First-principles data

## Sr3Ag11 [C2/m]
HSE06 results
electronic density of states near the Fermi level (within about 0.4 eV): 0.298 states/eV per atom

## Te4 Ti1 Zr1 [P2/m], lithium replacing titanium (LiTi), 1/4 substitution
r2SCAN results
electronic density of states near the Fermi level (within about 0.4 eV): 0.385 states/eV per atom